{"formula": "MoRu3Si2", "sg": "P4/mmm", "case": "(101) surface, 11.0 Å film", "xc": "r2SCAN+rVV10", "theoretical band gap [eV]": 0.00}
{"formula": "ScRhAs", "sg": "P31m, No. 157", "case": "Si atom occupying an As lattice site (next to 6 Rh and 3 Sc), 1 in 9", "xc": "r2SCAN meta-GGA", "substitution energy [eV]": -0.72}
{"formula": "Ca₆MgGa", "sg": "C2/m, No. 12", "case": "Li atom occupying a Ga lattice site, 1 in 4", "xc": "HSE06 hybrid DFT", "remark": "doubtful", "substitution energy [eV]": 0.98}
{"formula": "La2Pt4GeSi3", "sg": "P-4m2", "xc": "DFT (PBEsol)", "density of states within about 0.4 eV of the Fermi level [states/eV per atom]": 0.510}